## gaseous IrCp(vtms)(CO), name: carbonyl(cyclopentadienyl)(vinyltrimethylsilane)iridium
binary-encounter-Bethe (BEB) theory on Hartree-Fock orbitals with an ωB97M-V threshold results
remark: not checked against measurements
Maxwellian electron-impact ionization rate coefficient at T_e = 2 eV: 1.2e-15 m³/s
Maxwellian electron-impact ionization rate coefficient at T_e = 3 eV: 7.9e-15 m³/s
Maxwellian electron-impact ionization rate coefficient at T_e = 5 eV: 4.7e-14 m³/s
Maxwellian electron-impact ionization rate coefficient at T_e = 10 eV: 2.4e-13 m³/s

## reactant adduct in the vapor-phase ligand-exchange step W(CH3)6 + Zn(C2H5)2 → W(C2H5)(CH3)5 + Zn(C2H5)(CH3), singlet
ωB97X-D3(BJ) results
zinc–carbon distance for the bond that the reaction forms: 3.09 Å
Mayer bond order for the zinc–carbon bond established in the course of the reaction: 0.05

## clean Ag(111), ordered monolayer of the carboxylic acid C12H24O3 (R-COOH → RCOO* + ½ H2, R = 11-hydroxyundecyl)
BEEF-vdW on rev-vdW-DF2 geometries results
remark: not checked against measurements; a small difference, which magnifies errors
differential reaction energy per molecule from 3.97 to 4.63 molecules/nm² (negative = favorable): -1.2 eV
differential reaction energy per molecule from 4.63 to 5.56 molecules/nm² (negative = favorable): -0.2 eV

## adsorbate-free GaN(10-10), ordered monolayer of the thiol C10H5F17S (R-SH → RS* + H*, R = 1H,1H,2H,2H-perfluorodecyl, H* on a surface anion), 2.43 molecules per nm², 2 per cell
rev-vdW-DF2 results
remark: not checked against measurements
per-molecule reaction energy ΔE_r (from the uncoated surface and gaseous reactant, ΔE_r < 0 favorable): -3.39 eV
areal reaction energy ΔE/A (uncoated surface and gas as reference, ΔE < 0 favorable): -8.3 eV/nm²

## alpha-Al2O3 (R-3c), Ga on Al's site next to N on O's site, charge +3, atom: O with 1 N at 1.49 Å and 3 Al at 1.86 to 2.18 Å, 1.5 Å from the defect
r2SCAN ΔSCF results
remark: such values missed their lab check
binding-energy shift of the O 1s photoemission peak from its position in the defect-free material: 3.69 eV
initial-state contribution to the O 1s core-level shift relative to the perfect crystal: 4.16 eV
final-state term of the O 1s CLS (referenced to the defect-free bulk): -0.47 eV

## SiHCl3 adsorbed on bare Ti(0001), coverage 0.84 per nm², intact
vdW-DF2 results
remark: the same calculation in r2SCAN+rVV10 missed its lab check; at best metastable, as a reacted form is lower in r2SCAN+rVV10
adsorption energy, defined as E(adsorbate/surface) − E(surface) − E(free adsorbate): -0.31 eV

## reaction Rh(acac)(cod)* → Rh(acac)* + cod* on Rh(211) precovered with 11.2 H per nm², 1.78 nm² cell, acac: acetylacetonate, cod: 1,5-cyclooctadiene
RPBE//rev-vdW-DF2 results
remark: a lower path may have been missed; only an estimate, as no saddle converged
transition-state energy referenced to the vapor-phase reactant: 1.89 eV

## non-crystalline In-Zn oxide of metal composition In:Zn = 1:2, Zn atom (bonded to 4 O; 3.92 Å from the defect) at an O vacancy holding two H (charge 0; as two H on metals; the missing O was bonded to 2 In and 1 Zn; nearest metals Zn at 1.8 Å, In at 1.9 Å, In at 2.4 Å, In at 3.1 Å and Zn at 3.6 Å)
r²SCAN results
remark: such values missed their lab check; a learned potential made the glass
C_Q(⁶⁷Zn): 19.9 MHz
quadrupolar asymmetry: 0.80

## hydroxylated α-cristobalite SiO2(101) (single silanols, 4.9 OH/nm²), band of the O-H stretch of weakly hydrogen-bonded OH bonded to Si (the lower in wavenumber of 2 such; one mode per cell) at the reacting site before the step Zr-O-H* + HfCl4 → Zr-O-HfCl3* + HCl (earlier: ZrCl4 binds at O-H and loses Cl as HCl, then H2O replaces the grafted group's Cl with OH, releasing HCl (three times)), 1.6 nm² cell
rev-vdW-DF2 results
remark: such values missed their lab check in r2SCAN+rVV10
harmonic wavenumber: 3529 cm-1

## amorphous Al2O3 on amorphous InGaZnO4, Al atom (bonded to 3 O at 1.75 to 1.77 Å and 1 N at 1.88 Å; bonded to the added N; 1.8 Å into the amorphous Al2O3 from the interface) at an O vacancy with 2 N in place of 2 O beside it (charge +3; spin moment 1 μB; 0.5 Å into the amorphous Al2O3 from the interface) in a stack
HSE06 results
remark: one small model of the interface; includes a wider rearrangement of the stack; an unsure alignment; atoms move off their sites
IAO-derived net atomic charge q(Al) in the ground state: 1.31 e

## atomic N adsorbate on the Si-terminated NbSi2 (10-12) facet, 1.0 N atoms/nm², most stable site
rev-vdW-DF2 results
remark: this method missed its lab check on pure metals
binding energy of N to the surface with respect to gaseous NH3 minus 3/2 H2 (negative when exothermic): -0.45 eV

## Si0.5Ge0.5(100)-(2×1), with one Cl on each dimer atom, etch step H(g) → H (on the site's neighbour Si), with none of the surface's bonds parted (the first reaction of H• near the Si-Si back bond of (*Si)2SiCl2; once the site has reacted with 1 Cl2), near the site: one Si that starts bonded to Si at 2.33, Si at 2.35, Si at 2.35 and Ge at 2.41 Å, 1.22 nm² cell
HSE06-D3(BJ)//r2SCAN+rVV10 with a CCSD(T) cluster correction results
remark: not checked against measurements; includes the strain of a crowded layer; one random arrangement of the alloy
energy of adsorption before reaction (negative = favourable): -0.02 eV

## reaction Ru(C6H6)(tmm)* → Ru(cyclo[CCHCHCHCHCH])(tmm)* + H* on Ru(0001) precovered with 7.5 NH per nm², 1.59 nm² cell, tmm: trimethylenemethane
harmonic transition-state theory on r2SCAN+rVV10//rev-vdW-DF2 results
remark: the same calculation in rev-vdW-DF2 missed its lab check on clean surfaces' barriers; the layer has a lower arrangement that the search missed; the barrier may be too high, as the path starts above the reactants' lowest state; any barrier to entering the layer is left out; may be too fast, as any rise to the separated fragments isn't counted
log10 of the unblocked reaction probability per gas-surface encounter at 300 °C (no blocking by the layer): 0.0

## N on C's site with added H near the interface of nitrided SiO2 on the polar faces of 4H-SiC, 6.4 Å into the 4H-SiC from interface 1, the Si face, (0001), of 4H-SiC against nitrided SiO2
HSE06 results
remark: one site in one model; its depth differs with its charge
total spin magnetic moment (q = +2): 0.00 Bohr magnetons

## a free-standing (100) film of 6 cation layers cut from polar orthorhombic (Pca21) Hf0.5Zr0.5O2, polar axis c, Hf and Zr in alternate planes, with 2 NH3 taken up on each face per 26 Å² cell
r2SCAN+rVV10 results
remark: not checked against measurements
effective coordination number in cation layer 6, counted from the positively polarized surface: 5.4

## wurtzite ZnO, Ag replacing Zn adjacent to Ga replacing Zn, charge +1, spin 1/2, about C1 symmetry, nucleus: Ga with 4 O at 1.83 to 1.87 Å, part of the defect, 3.53 Å from the atom with the most spin
DD-PBE0 on HSE06 geometries results
remark: the isotropic part lacks core polarization
⁶⁹Ga isotropic hyperfine coupling: -0.90 MHz
axial hyperfine coupling constant b of ⁶⁹Ga (with A∥ = a + 2b): 0.27 MHz

## polar o-Hf0.5Zr0.5O2 co-doped on the cation sublattice with La (6.25%) and Ta (6.25%), (001) film at +2% biaxial strain, one quasi-random Hf14Zr14La2Ta2O64 cell, single domain, axis 1 the long one and 3 along the polarization as counted from fluorite
r2SCAN+rVV10 results
remark: not checked against measurements
second-order elastic constant C11: 179 GPa
second-order elastic constant C22: 344 GPa
second-order elastic constant C33: 333 GPa
second-order elastic constant C23: 103 GPa
second-order elastic constant C13: 48 GPa
second-order elastic constant C12: 48 GPa

## Cu(001)/P4mm-PbZr0.5Ti0.5O3(001)/Cu(001) junction in short circuit, 16 cation planes thick, ending in (Zr,Ti)O2 below and PbO above, ordered alloy, fcc Cu strained to fit the film, single domain, polarized away from the top interface, planes counted from the interface that the polarization points away from
r2SCAN+rVV10 results
remark: not checked against measurements; an interface reacted
DOS at the Fermi level in cation layer 7: 5.5e-06 per eV per cation
DOS at the Fermi level in cation layer 8: 2.2e-06 per eV per cation
DOS at the Fermi level in cation layer 9: 7.3e-07 per eV per cation
DOS at the Fermi level in cation layer 10: 1.6e-05 per eV per cation
DOS at the Fermi level in cation layer 11: 8.2e-06 per eV per cation
DOS at the Fermi level in cation layer 12: 0.00030 per eV per cation

## tungsten carbide (WC) (P-6m2, hexagonal), (01-12) surface plane, WC-type structure, 16.1 Å slab, with a stepped cut in a cell of 5.79 × 5.82 Å, on one of the slab's two faces, for the C atom 0.49 Å below the outermost atom
r²SCAN results
remark: r2SCAN probably overstates the clean faces' magnetism
Bader effective charge Q: -1.52 e
shortest carbon-tungsten distance: 2.151 Å

## Pt_Si–H complex near the SiO2/Si(001) interface (model 3), 3.4 Å into the Si from interface 1
r²SCAN results
remark: one site in one model; shallow levels aren't counted; the passivant doesn't stay bonded at the defect
stable charge state at the Si VBM: 1 e
q at E_F = E_CBM of Si: -1 e

## PbHfO3 perovskite, stress-free, space group R3c, pseudocubic axes a ≤ b ≤ c
LDA results
remark: the same calculation in r2SCAN+rVV10 missed its lab check; the cell is polar, so this may be a frozen ferroelectric's response
relative contribution of the soft mode to the lattice dielectric constant along a: 0.30
soft-mode fraction of the ionic dielectric constant along b: 0.30

## gaseous NMe2Pr, name: N,N-dimethylpropylamine
binary-encounter-Bethe (BEB) theory on G0W0 levels//ωB97X-D3(BJ) results
remark: not checked against measurements
Maxwellian electron-impact ionization rate coefficient at T_e = 2 eV: 4.1e-16 m³/s
Maxwellian electron-impact ionization rate coefficient at T_e = 3 eV: 3.2e-15 m³/s
Maxwellian electron-impact ionization rate coefficient at T_e = 5 eV: 2.2e-14 m³/s
Maxwellian electron-impact ionization rate coefficient at T_e = 10 eV: 1.2e-13 m³/s

## dicobalt hexacarbonyl tert-butylacetylene adsorbed on bare Pd(111), coverage 0.61 per nm², intact
rev-vdW-DF2 results
remark: partly dissociated, with a bond stretched by over 18%
min. d(C–Pd), adsorbate C to surface Pd: 1.99 Å

## cyclo[C(CH3)CH(O)CHCCH](ads) + O(ads) → cyclo[C(CH3)CCCHCH(O)](ads) + OH(ads) on Ir(100)
harmonic transition-state theory on rev-vdW-DF2 results
remark: this method missed its lab check on barriers
log10(k_f/s⁻¹) at 200 °C, per site at unit coverages: 0.0
log10(k_f/s⁻¹) at 300 °C, per site at unit coverages: 2.3
log10(k_f/s⁻¹) at 400 °C, per site at unit coverages: 3.9
base-10 logarithm of the per-site reverse rate constant in s⁻¹ at 300 °C and unit coverages: 1.4

## Sb2Te3, primary knock-on antimony atom, tetradymite structure, bonded to 6 Te, 140-atom cell at 0 K, at r2SCAN+rVV10's lattice, kicked along [-1 0.13 0.87 0.07], 18° from pointing at a bonded neighbour, on a line that passes 0.9 Å from the Te atom 2.8 Å ahead, one trajectory after a recoil of 32.6 eV
RPBE on r2SCAN geometries results
remark: not checked against measurements
excess potential energy ΔE_pot over the pristine lattice at the trajectory's highest-energy snapshot: 18.63 eV

## rhombohedral InGaZnO4 (R3m) with As substituting for 11.1% of the Zn (1.4×10²¹ dopants per cm³), crystal with Ga and Zn in separate layers, periodic array of neutral dopants, at the undoped r2SCAN lattice, site symmetry 1, no spin-orbit coupling
TASK on r2SCAN geometries results
remark: the same calculation in HSE06 missed its lab check; another form is close in energy, and other methods may prefer it
computed change in E_g with doping (host-like valence edge to host-like conduction edge): 0.115 eV

## the reaction Cu(hfac)(cod)(g) + 3 Al(CH3)3(g) → CuAl2(s) + Al(hfac)(CH3)2(g) + cod(g) + 7/3 CH3CCH(g) + 35/6 H2(g), cod: 1,5-cyclooctadiene, hfac: hexafluoroacetylacetonate
RPBE//rev-vdW-DF2 results
remark: this method missed its lab check, putting depositions too far uphill
electronic reaction energy ΔE_r: 4.26 eV
Gibbs free energy change at 200 °C for gaseous reactants and products each at 1 bar: 0.15 eV
Gibbs free energy change at 300 °C for gaseous reactants and products each at 1 bar: -0.50 eV
Gibbs free energy change at 400 °C for gaseous reactants and products each at 1 bar: -1.16 eV

## clean β-Ga2O3(010) surface, Al atom (in C4H10AlO; bonded to C and O, and to 3 O of the surface) of reacted AlMe2(OiPr) (split into C4H10AlO (on Ga and O) and CH3 (on Ga)), coverage 0.73 per nm²
PBEsol ΔSCF on r2SCAN+rVV10 geometries results
remark: its lab check passed, but had no case like this; the surface is metastable, as it has a lower form; its calibration, in a metal, may not carry over; other products may be lower
E_B(Al 2p3/2) (adsorbate-free surface E_vac = 0, calibrated to one experimental line): 78.92 eV

## Zn2SiO4 (amorphous), reaction Si-O + HCl → Si-Cl + H-O of one molecule with one Si-O bond, at one 1.61 Å bond picked for a low transition state, with the attacked Si bonded to 4 O, and the leaving O to 1 Si and 2 Zn at angles of 100° and 163° to the bond
r2SCAN+rVV10 results
remark: this method missed its lab check on reaction energies; a learned potential made the glass; other bonds change too; the search is unsure in glasses with a metal; the molecule splits at another bond first
G(products) − G(reactants) at 25 °C with each gas at 1 bar: 1.26 eV
G(products) − G(reactants) at 400 °C with each gas at 1 bar: 1.86 eV
G(products) − G(reactants) at 900 °C with each gas at 1 bar: 2.63 eV

## non-crystalline Ga-Zn oxide of metal composition Ga:Zn = 1:5, O atom (bonded to 4 Zn; 3.19 Å from the defect) at interstitial H (charge -1; as H on metal; nearest metals Zn at 1.5 Å, Zn at 2.0 Å, Zn at 2.7 Å, Zn at 2.8 Å and Zn at 3.0 Å)
HSE06 on r2SCAN geometries results
remark: such values missed their lab check; a learned potential made the glass; usually not the lowest form at this charge
C_Q(¹⁷O): 2.62 MHz

## amorphous In-Zn oxide (In:Zn = 5:1), In atom (bonded to 6 O; 3.89 Å from the defect) at an O vacancy holding one H (charge -1; as H on metal; the missing O was bonded to 3 In; nearest metals In at 1.8 Å, In at 2.1 Å, In at 2.4 Å, In at 3.4 Å and In at 3.6 Å)
HSE06 on r2SCAN geometries results
remark: such values missed their lab check, which had only other elements; a learned potential made the glass; it may ionize in a larger cell; metals trap two of the electrons, and in HSE06 such forms are almost never as stable as charge +1; the sign means little, as η is near 1
indium-115 quadrupolar coupling C_Q: 145 MHz

## gaseous Mo(CH2CHCHCH2)2
PW6B95-D3(BJ)//ωB97X-D3(BJ) results
singlet–triplet energy difference (singlet minus triplet): 13.1 kJ/mol